Calculated properties

Q: What does DFT (r2SCAN) give for Cu₂MgY₂ (210) [P4/mbm, No. 127]?
A: The surface energy is 1.2 J/m2.

Task: estimate the DFT (r2SCAN) result for the (112) surface of Er2Os [Pnma].
Answer: surface energy 1.2 J/m2